Simulation summary

SrPtSi2 (Cmcm), (100) surface / r2SCAN+rVV10 / surface energy: 1.24 J/m²
TbBiO2Cl2 (P4mm), (100) surface / r2SCAN+rVV10 / surface energy: 0.96 J/m²
otavite (cadmium(II) carbonate), (10$\bar{1}$7) slab / r2SCAN+rVV10 / surface energy: 0.79 J/m²
Bi3TeS6 (P-1), (10-1) surface / r2SCAN+rVV10 / surface energy: 0.29 J/m²
tetragonal Ba$_{15}$Cu$_{32}$SnO$_{32}$ (1 0 0) surface (I$\bar{4}$m2) / DFT-r2SCAN (remark: may be polar) / surface energy: 0.70 J/m²
tetragonal Li$_{2}$GeN$_{2}$ (1 0 1) surface (I$\bar{4}$2d) / DFT-r2SCAN / surface energy: 1.23 J/m²
fluorite-type CoSi2 (Fm-3m), (110) surface, no spin / DFT-r2SCAN / surface energy: 1.97 J/m²
tetragonal ScZr$_{2}$Ga$_{2}$ (0 0 1) surface (P4/mbm) / DFT-r2SCAN / surface energy: 1.89 J/m²
monoclinic BiZn$_{8}$In$_{7}$Al$_{8}$O$_{32}$ (1 1 $\bar{1}$) surface (C2/m) / DFT-r2SCAN / surface energy: 1.43 J/m²
orthorhombic Sr$_{5}$Rh$_{14}$B$_{10}$ (1 1 3) surface (Fmmm) / DFT-r2SCAN / surface energy: 1.72 J/m²
AgCd2GaS4 (I-42m), (001) surface / r2SCAN+rVV10 / surface energy: 0.69 J/m²
SrP (P-62m), (10-11) surface / DFT-r2SCAN (remark: may be polar) / surface energy: 0.82 J/m²
YRhO3 (Pnma), (110) surface / r2SCAN+rVV10 / surface energy: 2.30 J/m²
rhombohedral ordered AgGa$_{0.875}$Al$_{0.125}$O$_{2}$ (11$\bar{2}$0) surface (R$\bar{3}$m) / DFT-r2SCAN / surface energy: 1.09 J/m²
tetragonal TiAuAl$_{2}$ (1 1 1) surface (P4/mmm) / DFT-r2SCAN / surface energy: 1.63 J/m²
rhombohedral ZnInSbSe (11$\bar{2}$0) surface (R3m) / r2SCAN+rVV10 / surface energy: 0.34 J/m²
Ag2PbTeS2 (Imm2), (130) surface / r2SCAN+rVV10 / surface energy: 0.40 J/m²
monoclinic Ta$_{11}$PtSi$_{24}$ (1 1 1) surface (C2) / DFT-r2SCAN / surface energy: 1.83 J/m²
orthorhombic Mn$_{2}$Pt$_{5}$Zn (2 0 1) surface (Pbam) / DFT-r2SCAN / surface energy: 1.71 J/m²
cubic Ta$_{2}$NbIr (1 1 0) surface (Fm$\bar{3}$m) / DFT-r2SCAN / surface energy: 2.74 J/m²
tetragonal Ba$_{4}$Hf$_{3}$O$_{10}$ (0 0 1) surface (I4/mmm) / DFT-r2SCAN / surface energy: 0.57 J/m²
trirutile zinc antimonate (2 0 1) surface / DFT-r2SCAN / surface energy: 1.41 J/m²
tetragonal Ba$_{2}$O (1 0 2) surface (P4/nmm) / DFT-r2SCAN / surface energy: 0.30 J/m²
triclinic Ag$_{16}$Cu$_{8}$NiO$_{4}$(PO$_{4}$)$_{7}$ (1 0 0) surface (P1) / DFT-r2SCAN (remark: perhaps lowered by a distortion) / surface energy: 0.49 J/m²